Compound & System & Method & Remark & Estimated residual outward kinetic energy of MoN after escape, for a recoil energy of 14.54 eV [eV] \\
\hline
N/Mo(100) at a coverage of 15.2 atoms/nm² & recoil ejection of MoN from the surface, kick along the outward normal to the entire MoN group with the ligands it shares with neighbours, 8 Mo–Mo, 3 Mo–N and 2 N–Mo surface bonds, Mo 1.07 Å beneath the top atom, cell area 0.79 nm², 0 K & r2SCAN molecular dynamics & not checked against measurements & 5.17 \\